Calculations on gaseous B(CF3)3 (name: tris(trifluoromethyl)borane) with G0W0@ωB97X-D3(BJ)//ωB97X-D3(BJ) (remark: not checked against measurements) yield an electron binding energy of occupied level 12, numbered downward from the highest with degenerate levels taken together of 38.8 eV.
Calculations on gaseous BMe2(OSiMe3) (name: dimethyl(trimethylsiloxy)borane) with G0W0@ωB97X-D3(BJ)//ωB97X-D3(BJ) (remark: not checked against measurements) yield an electron binding energy of occupied level 12, numbered downward from the highest with degenerate levels taken together of 22.1 eV, an electron binding energy of occupied level 13, numbered downward from the highest with degenerate levels taken together of 22.8 eV, an electron binding energy of occupied level 14, numbered downward from the highest with degenerate levels taken together of 23.1 eV and an electron binding energy of occupied level 15, numbered downward from the highest with degenerate levels taken together of 30.5 eV.